{"compound": "AgMo4", "space_group": "I4/m", "method": "HSE06", "D(E) averaged from about 0.2 eV below to about 0.2 eV above E_F [states/eV per atom]": 0.746, "stiffness matrix element C11 [GPa]": 299.6, "stiffness matrix element C12 [GPa]": 194.3, "stiffness matrix element C13 [GPa]": 182.7, "stiffness matrix element C33 [GPa]": 357.0, "stiffness matrix element C44 [GPa]": 55.06}